With r2SCAN+SOC, we obtain for AgCa5 in C2/m an average DOS within approximately ±0.4 eV of the Fermi level of 1.006 states/eV per atom.
Calculations on Hf2TaNbN2 in P4mm with r2SCAN+SOC yield an average DOS within approximately ±0.4 eV of the Fermi level of 0.443 states/eV per atom and a mixing energy relative to HfNbN and HfTaN in the P4/nmm structure of 0.075 meV atom⁻¹.
Calculations on GeTi2 in P-62m with OFR2 yield an average DOS within approximately ±0.4 eV of the Fermi level of 0.683 states/eV per atom.
With HSE06, we obtain for the Ge_C defect (site 1 of 2) in AlC3Ta4 in P6_3/mmc (16.7% Ge) an average DOS within approximately ±0.4 eV of the Fermi level of 0.385 states/eV per atom.